Computed values

crystal  case  theory  remark  result
amorphous Ga-Zn-O with Ga:Zn = 2:1  O atom (neighbours Ga at 1.86 Å (which has 4 O), Ga at 1.89 Å (3 O), Ga at 1.97 Å (4 O); 2.46 Å from the defect) at an O vacancy (charge +1; the missing O was bonded to 2 Ga and 2 Zn; nearest metals Ga at 1.8 Å, Ga at 2.0 Å, Zn at 2.5 Å, Zn at 2.5 Å and Zn at 2.8 Å)  HSE06 on r2SCAN geometries  a learned potential made the glass; this form is never the stable one in HSE06  net s spin on the atom (in its PAW sphere) 0.019 electrons; net p spin on the atom (in its PAW sphere) 0.052 electrons
InGaZnO₄ in the amorphous state  Zn atom (neighbours O at 1.91, 1.94 and 1.98 Å; H at 1.71 Å; nearest metal Zn at 2.87 Å; 1.71 Å from the defect) at interstitial H (charge -1; as H on metal; nearest metals Zn at 1.7 Å, In at 1.9 Å, Zn at 2.7 Å, In at 2.9 Å and Ga at 3.3 Å)  r2SCAN meta-GGA  such values missed their lab check; a learned potential made the glass; usually not the lowest form at this charge; includes a lasting rearrangement of the glass  quadrupole coupling C_Q of ⁶⁷Zn 21.0 MHz; field-gradient asymmetry η 0.80